DFT results

Crystal & Space group & Case & Theory & Remark & Result \\
\hline
HfSiO$_{4}$ (hafnium silicate) & #141 & H at an interstitial site next to a Hf monovacancy, charge 0, spin 1/2, about C1 symmetry, nucleus: Hf with 8 O at 2.11 to 2.27 Å, 4.17 Å from the atom with the most spin & DFT-HSE06 & this charge is never the stable one; the isotropic part lacks core polarization & smallest-magnitude principal value of the ¹⁷⁷Hf hyperfine tensor -1.08 MHz; ¹⁷⁷Hf principal hyperfine coupling constant (middle by magnitude) -1.45 MHz; ¹⁷⁷Hf principal hyperfine coupling constant (largest in magnitude) -1.56 MHz \\
clean RuAl(110) slab & - & surface Ru atom (bonded to 6 Al and 4 Ru, and to N of the adsorbate; 0.2 Å above the adsorbate-free surface's top heavy atom) beside intact adsorbed MeNH2, coverage 1.00 per nm² & RPBE ΔSCF on r2SCAN+rVV10 geometries & its lab check passed, but had no case like this & Ru 3d5/2 core-level shift with respect to the substrate line 0.21 eV \\
amorphous InGaZnO4 & - & O atom (bonded to 3 In; 2.87 Å from the defect) at interstitial H (charge -1; as H on metal; nearest metals Ga at 1.7 Å, Zn at 1.8 Å, Ga at 2.9 Å, Zn at 2.9 Å and Ga at 3.2 Å) & DFT-r2SCAN & such values missed their lab check; a learned potential made the glass; usually not the lowest form at this charge & ¹⁷O quadrupole coupling constant (C_Q) 4.89 MHz; asymmetry η$_{Q}$ of the quadrupole coupling tensor 0.18 \\
aqueous conversion of [Cu(H3SiO4)(OH)(H2O)3] (square pyramidal, doublet, ligand bound by 1 O, protonated at O ×3) to [Cu(H2SiO4)(H2O)2] (square planar, doublet, ligand bound by 2 O, protonated at O ×2) & - & balanced by liquid water; ligand, in any protonation state: silicate & ωB97M-V/SMD//B3LYP-D4 with no outer waters & not checked against measurements & change in standard Gibbs free energy at 25 °C 9.9 kJ mol⁻¹ \\